Calculated properties

crystal & system & functional & remark & core-level Mo 3d5/2 binding energy (from the Fermi level, calibrated to one measured line) [eV] & core-level Mo 3d5/2 binding-energy shift (relative to the substrate's own line) [eV] & initial-state part of the Mo 3d5/2 shift (relative to the substrate's own line) [eV] & final-state (screening) part of the Mo 3d5/2 shift (relative to the substrate's own line) [eV] \\
\hline
bare (110)-oriented molybdenum surface & surface Mo atom (bonded to 10 Mo, and to O and Mo of the adsorbate; level with the adsorbate-free surface's top heavy atom) beside intact adsorbed MoO2Cl2, θ = 0.89 nm⁻² & r2SCAN ΔSCF on r2SCAN+rVV10 geometries & its lab check passed, but had no case like this; partly dissociated, with a bond stretched by over 18%; at best metastable, as a reacted form is lower & 227.78 & -0.11 & -0.03 & -0.08 \\